Simulation summary

a mean-field microkinetic model on optB88-vdW//rev-vdW-DF2 (worse than guessing on published processes) run on two-step (AB) thermal ALD of Ir on single-crystal Ir(111), A = IrH(CO)4, B = H2, doses: 10 Pa for 2 s then 100 Pa for 10 s, with 5 s purges (remark: this model missed its lab check; the model has no sink for the precursor's carbon, so any that stays limits growth; unlimited, CVD-like growth from an endless supply of gas) finished: net Ir deposition per ALD cycle at 100 °C = 6.7 atoms/nm²